Task: estimate the r²SCAN result for BaPd2Ge2 (space group I4/mmm).
Answer: number of electrons in occupied 5p states per Ba atom 6.0, occupied Ba 5p band centre relative to EF -13.66 eV, number of electrons in occupied 4d states per Pd atom 9.3, occupied Pd 4d band centre relative to EF -3.54 eV, number of electrons in occupied 4s states per Ge atom 1.6 and occupied Ge 4s band centre relative to EF -8.61 eV

Task: estimate the r2SCAN+rVV10 result for C12H12CdI2N2 (space group C2/c).
Answer: number of electrons in occupied 2p states per N atom 4.1, occupied N 2p band center relative to the valence band maximum -6.76 eV, number of electrons in occupied 1s states per H atom 0.6, occupied H 1s band center relative to the valence band maximum -6.81 eV, number of electrons in occupied 4d states per Cd atom 10 and occupied Cd 4d band center relative to the valence band maximum -8.16 eV

Task: estimate the r2SCAN+rVV10 result for Cs2Cu2PaSe4 (space group C2/m).
Answer: number of electrons in occupied 5p states per Cs atom 6.0, occupied Cs 5p band center relative to the valence band maximum -9.85 eV, number of electrons in occupied 3d states per Cu atom 9.8, occupied Cu 3d band center relative to the valence band maximum -2.46 eV, number of electrons in occupied 6d states per Pa atom 2.5 and number of electrons in occupied 5f states per Pa atom 1.9

Task: estimate the r2SCAN+rVV10 result for LiBNH5 (space group Pbca).
Answer: number of electrons in occupied 2p states per B atom 2.5, occupied B 2p band center relative to the valence band maximum -2.90 eV, number of electrons in occupied 2p states per N atom 4.3, occupied N 2p band center relative to the valence band maximum -3.68 eV, number of electrons in occupied 1s states per H atom 0.8 and occupied H 1s band center relative to the valence band maximum -4.01 eV